compound & space group & case & functional & remark & result \\
\hline
BaPd$_{2}$P$_{2}$ & P4/mmm, no. 123 & r2SCAN-relaxed structure & PBEsol + Boltzmann transport with a constant mean free path & the same calculation in r2SCAN missed its lab check; so anisotropic that a polycrystal's value can lie far from the mean & apparent charge-carrier density from the modulus of the mean Hall constant at 295 K 4.12 ×10²² cm⁻³; Hall mobility μ$_{H}$ at 295 K per nanometer of mean free path 0.692 cm² V⁻¹ s⁻¹ \\
the CsCl-type RhAl(110) / 3.2 O atoms per nm² / CsCl-type RhAl(110) junction & - & listed from the bottom up, close-packed rows parallel & r²SCAN & an idealized interface & mean Bader charge of the interlayer's O atoms -1.65 e; nearest-neighbor O-Al distance (shortest) 1.87 Å; nearest-neighbor O-Rh distance (shortest) 2.06 Å \\
substitutional Br on one Si site 0.4 Å below the Si-terminated TaSi$_{2}$(10$\bar{1}$2) surface & - & relaxed Br position: off-site & RPBE on rescaled rev-vdW-DF2 geometries & the same calculation in rev-vdW-DF2 missed its lab check on pure metals & energy to replace one silicon atom with bromine, referred to gaseous HBr less half a molecule of H$_{2}$ and to solid silicon -0.72 eV; ΔE$_{seg}$ (this site minus the equivalent site at 4.2 Å depth) -4.76 eV \\
cyclo[CH$_{2}$CH$_{2}$CH$_{2}$CH$_{2}$CH]* + * → cyclo[CH$_{2}$CH$_{2}$CH$_{2}$CHCH]* + H* over Mo(321) & - & - & harmonic transition-state theory on optB88-vdW//rev-vdW-DF2 & the same calculation in rev-vdW-DF2 missed its lab check on barriers & log10 of the forward rate coefficient in s⁻¹ at 200 °C 12.0; log10 of the forward rate coefficient in s⁻¹ at 300 °C 12.2; log10 of the forward rate coefficient in s⁻¹ at 400 °C 12.4; log10 of the reverse reaction rate per site in s⁻¹ at unit coverages and 300 °C 7.5 \\
(100) germanium with a 2×1 dimer reconstruction and every dimer atom singly H-terminated & - & etch step (*Ge)2(*GeH)GeF + H2O(g) → (*Ge)2GeF(OH) + *GeH2 (H2O breaking the Ge-Ge dimer bond), 1.28 nm² slab model & transition-state theory on RPBE//r2SCAN+rVV10 & r2SCAN+rVV10 missed its lab check on barriers & log10 of the forward rate per vacant site (s⁻¹) from the gas at a reactant partial pressure of 1 Torr and 25 °C -17.0; log10 of the forward rate per vacant site (s⁻¹) from the gas at a reactant partial pressure of 1 Torr and 250 °C -8.7; log10 of the forward rate per vacant site (s⁻¹) from the gas at a reactant partial pressure of 1 Torr and 600 °C -4.1 \\
amorphous Si3N4 with 4.3 NH2 and 4.3 NH per nm² & - & reaction N-H* + HfCp(OMe)3 → N-Hf(C5H5)(OMe)2* + MeOH (HfCp(OMe)3 = (cyclopentadienyl)trimethoxohafnium), 1.16 nm² cell, gas at 10 Pa & transition-state theory on rev-vdW-DF2//r2SCAN+rVV10 & this method missed its lab check on sticking probabilities; its edge-sharing tetrahedra may be unusually reactive; one patch of a glass that a learned potential made; the slab has a lower form & Arrhenius activation energy referenced to the adsorbed state at 250 °C 0.54 eV; log k (base 10, k in s⁻¹) for the surface reaction from the adsorbed state at 250 °C 8.0; decadic logarithm of the reverse reaction rate constant, k in s⁻¹, at 250 °C 12.9; log10 of the reaction probability per impingement at T = 250 °C -6.0 \\
non-crystalline In–Ga–Zn oxide with [In]:[Ga]:[Zn] = 1:3:2 & - & H atom (of a hydroxyl; nearest O at 0.985 and 2.14 Å; its O has Ga at 2.01 Å (which has 5 O), Zn at 2.14 Å (4 O), In at 2.33 Å (6 O)) at interstitial H (charge +1; as a hydroxyl; nearest metals Ga at 2.5 Å, Zn at 2.7 Å, In at 2.8 Å, Ga at 3.4 Å and Ga at 3.4 Å) & r²SCAN & such values missed their lab check, which had only other elements; a learned potential made the glass & ²H quadrupolar coupling constant (C_Q) 0.242 MHz; asymmetry parameter η of the electric field gradient tensor 0.02 \\
Ru(0001), with a quarter layer of O in hcp hollows (2×2) & - & O atom (bonded to H and C; donating an H bond to O) of intact adsorbed acetic acid, coverage 0.99 per nm² & r2SCAN ΔSCF on r2SCAN+rVV10 geometries & - & Fermi-referenced O 1s XPS binding energy calibrated to a single measured peak 533.29 eV \\